Al2O3(1-102) (α phase, clean surface), surface Al atom (bonded to 5 O, and to S of the adsorbate; level with the adsorbate-free surface's top heavy atom) beside reacted EtSH (split into C2H5S (on Al) and H (on O)), coverage 0.82 × 10¹⁴ cm⁻² by r2SCAN ΔSCF on r2SCAN+rVV10 geometries (remark: its lab check passed, but had no case like this; other products may be lower) → Al 2p3/2 BE shift from the substrate signal -0.26 eV, initial-state contribution to the substrate-referenced aluminum 2p3/2 binding-energy shift -0.22 eV, final-state (screening) contribution to the Al 2p3/2 binding energy shift from the substrate line -0.04 eV
fluorine-modified reconstructed m-HfO2(001), with O replaced by 2 F (11.4 per 100 Å²), recoil ejection of HfF from the surface, HfF (bridging ligands included) given a 20.23 eV kick normal to and out of the surface, 2 Hf-O, 4 Hf-F and 1 F-Hf bonds to the surface, Hf lying 1.22 Å below the top atom, 1.06 nm² lateral cell, 0 K, one MD run, desorbing fragment = kicked atoms with retained ligands, minus any that broke loose by r2SCAN molecular dynamics (remark: may be off, as the trajectory didn't conserve energy well) → surface-normal kinetic energy of the escaping fragment at 13.36 fs 17.47 eV, surface-normal kinetic energy of the escaping fragment at 24.59 fs 14.30 eV, surface-normal kinetic energy of the escaping fragment at 39.11 fs 10.90 eV, surface-normal kinetic energy of the escaping fragment at 55.69 fs 7.51 eV, surface-normal kinetic energy of the escaping fragment at 76.81 fs 4.70 eV, surface-normal kinetic energy of the escaping fragment at 101.27 fs 3.44 eV
clean GaAs(110) surface, surface Ga atom (bonded to 3 As, and to N of the adsorbate; 0.2 Å below the adsorbate-free surface's top heavy atom) beside intact adsorbed HfCp(NMe2)3, coverage 0.74 × 10¹⁴ cm⁻² by PBEsol ΔSCF on r2SCAN+rVV10 geometries (remark: its lab check passed, but had no case like this; its calibration, in a metal, may not carry over) → Ga 2p3/2 BE (vs. E_vac of the adsorbate-free surface, one-point calibration to experiment) 1121.54 eV
5-atom Re cluster on the Cu(111) surface, most stable structure located, not reacted with the substrate by RPBE (remark: the same calculation in r2SCAN+rVV10 missed its lab check) → per-atom dissociation energy of the supported cluster into isolated adatoms 2.46 eV, binding energy of one atom to the rest of the adsorbed cluster, relative to an isolated adatom (positive if bound) 2.80 eV, energy per atom relative to the bulk metal 2.30 eV, cluster binding energy per atom with respect to atoms in vacuum (> 0 if bound) 4.74 eV, binding energy relative to separate adsorbed clusters of 3 and 2 atoms (positive if bound) 3.79 eV